Computed values

low-density amorphous InGaZnO4 (5.53 g/cm³), O atom (bonded to 1 In, 1 Ga and 1 Zn; 2.96 Å from the defect) at an O vacancy (charge 0; the missing O was bonded to 2 In, 1 Ga and 1 Zn; nearest metals Ga at 1.4 Å, Zn at 1.6 Å, In at 2.5 Å, In at 2.9 Å and Ga at 3.1 Å) | LAK on r²SCAN geometries (remark: such values missed their lab check; a learned potential made the glass) | ¹⁷O QCC (C_Q): 5.20 MHz